Calculated properties

amorphous Ga-Zn oxide (Ga:Zn = 5:1), O atom (neighbours Ga at 1.86 Å (which has 4 O), Ga at 1.86 Å (4 O), Ga at 1.90 Å (4 O)), defect-free, quenched sample 7 by LAK ΔSCF on r2SCAN geometries (remark: not checked against measurements; a learned potential made the glass) => O 1s chemical shift in binding energy, referenced to the average of all O sites in the defect-free film 0.20 eV
orthorhombic IrSi (iridium monosilicide) (Pnma, no. 62), MnP-type structure, axes b < a < c, in tension along [001], other stresses relaxed by r2SCAN => minimum Ir–Si distance at maximum stress among atoms that are neighbors in the unstrained crystal 2.45 Å, max. Ir-Si interatomic distance at max. stress (zero-strain neighbor list) 2.79 Å, shortest Si–Si bond length at peak stress among bonds present in the unstrained crystal 2.81 Å, longest Si–Si bond length at peak stress (bonds as defined in the unstrained crystal) 2.81 Å, shortest Ir–Ir bond length at peak stress among bonds present in the unstrained crystal 2.76 Å, longest Ir–Ir bond length at peak stress (bonds as defined in the unstrained crystal) 2.76 Å